gaseous FeCpMe(CO)⁻, doublet, anion of: carbonyl(cyclopentadienyl)(methyl)iron
functional: ωB97X-D3(BJ)
Fe partial atomic charge (Hirshfeld): -0.01 e
Cp ligand charge (Hirshfeld): -0.38 e
methyl ligand Hirshfeld charge q(Me): -0.32 e
sum of Hirshfeld atomic charges over the CO ligand: -0.30 e
Hirshfeld atomic spin population of iron: 1.14
Hirshfeld spin density on the cyclopentadienyl ligand: 0.02